Simulation summary

Compound, System, Functional, Remark, Lowest formation energy plus long-range migration barrier (charge +1) [eV]
interstitial hydrogen in amorphous InGaZnO4 quenched at 3 K/ps, "168-atom model no. 3, EF = E_CBM, chemical potential from ½H2", HSE06, "a learned potential made the glass; the activation energy is too high, to judge by measurements", 0.32
hydrogen interstitial (H_i) in a-In-Ga-Zn-O with In:Ga:Zn = 2:1:1, "171-atom model no. 7, EF = E_CBM, chemical potential from ½H2", HSE06, "a learned potential made the glass; the activation energy is too high, to judge by measurements", -0.02